Computed values

We ran r2SCAN on the (010) surface of Ag5Cu4 [Fmmm] (6.1 Å film) and found that its E$_{vac}$ − E$_{F}$ is 4.38 eV.
When substitutional sulfur on the oxygen site (SO) (next to 2 Ti) in Sr$_{3}$NbTi$_{2}$O$_{9}$ [P$\bar{3}$m1] (site fraction 1/27) is calculated with HISS, the DOS near E$_{F}$ (about ±0.4 eV) is 0.167 states/eV per atom.
When Ba$_{6}$Mn$_{6}$Zn$_{6}$Se$_{17}$S [Cm] is calculated with PBEsol (remark: not the ground state), the highest spin moment of any atom is 4.425 μ_B.
When CaGa$_{2}$SnO$_{6}$ [R$\bar{3}$] is calculated with evGW0@PBEsol, the calculated band gap E$_{g}$ is 5.51 eV.